Compound  Case  Method  Remark  log10 θeq of the intact molecule at 250 °C, neglecting reactions
amorphous SiO2 with 4.1 OH per nm²  tris(dimethylamino)silane adsorbed on a full inhibitor layer of (dimethylamino)trimethylsilane (bound by SiMe3(NMe2) + H* → SiC3H9* + C2H7N; 2.8 per nm²), less one molecule per cell,, 1.45 nm² cell, gas at 10 Pa  transition-state theory on ωB97M-V//r2SCAN+rVV10  not checked against measurements; one patch of a glass that a learned potential made; the slab has a lower form; with estimated vibrations  -7.4